With optPBE-vdW, we obtain for the Pd2Ge3 (100) surface (space group Pnma, No. 62) (d_slab = 8.4 Å) (remark: doubtful) a density of states within about 0.2 eV of the Fermi level of 0.652 states/eV per atom. Calculations on Ta5Sb4 (space group I4/m) with DFT-HSE06 (remark: doubtful: it includes the strain energy of another functional's geometry) yield an energy of formation of -0.28 eV/atom. Calculations on the RbAuSe (100) surface (space group Cmcm, No. 63) (d_slab = 10.1 Å) with DFT-r2SCAN yield a surface energy of 0.19 J/m2. Calculations on the Cs2UBr6 (111) surface (space group Fm-3m, No. 225) (d_slab = 12.7 Å) with DFT-PBEsol yield a mean distance to the nearest neighbour of 2.979 Å, a distance between the film's outermost nuclei of 9.508 Å and a shortest distance between two atoms of 2.743 Å. Calculations on the PdAgSn4 (101) surface (space group P4/mmm, No. 123) (d_slab = 7.6 Å) with DFT-PBEsol yield a work function of 4.20 eV. With HSE12s, we obtain for ordered Mg4.75Cd0.25Au3 (space group P312, No. 149) (remark: doubtful) a density of states within about 0.4 eV of the Fermi level of 0.292 states/eV per atom. With HSEsol, we obtain for the Pd2Se3 (010) surface (space group Pbcn, No. 60) (d_slab = 9.8 Å) a work function of 5.70 eV. With DFT-PBEsol, we obtain for the RbZnP (11-20) surface (space group P6_3/mmc, No. 194) (d_slab = 8.1 Å) a surface energy of 0.47 J/m2. With mTASK, we obtain for an isolated sheet of In2S3 (space group Cm, No. 8) (3 monolayers) (remark: doubtful) a mean electron mass of 0.40 m_e. With MACE-MPA-0 (machine-learned potential), we obtain for V2W (space group P63/mmc) a volume of 14.3 Å³/atom. Calculations on SrZnBiH (space group P3m1, No. 156) with PET-OMat-S (machine-learned potential) yield an elastic constant C44 of 24.04 GPa, a Poisson's ratio (Hill average) of 0.246, a longitudinal speed of sound in a polycrystal of 3.272 km/s, a transverse speed of sound in a polycrystal of 1.899 km/s and an elastic Debye temperature of 220.4 K. With DFT-HSE06, we obtain for MgCdSSe (space group P4/mmm) a computed band gap of 0.54 eV. With SOGGA, we obtain for the (100) surface of MnFe2Ni3 (space group C2/m) (14.9 Å film) a net moment of 1.80 μB/atom. Calculations on Hf_Au in fluorite-type AuAl2 (1 of 16 replaced) with DFT-PBEsol (remark: doubtful) yield a density of states within about 0.4 eV of the Fermi level of 0.312 states/eV per atom. With DFT-PBEsol, we obtain for the Nb6Mo5Co (001) surface (space group Immm, No. 71) (d_slab = 20.2 Å) a computed band gap of 0.00 eV. Calculations on As_Sc^0 (next to 3 As and 3 Te) in Sc8SiAs3Te4 (space group R-3m, No. 166) (32-site supercell) with r2SCAN+SOC yield a density of states within about 0.4 eV of the Fermi level of 0.374 states/eV per atom.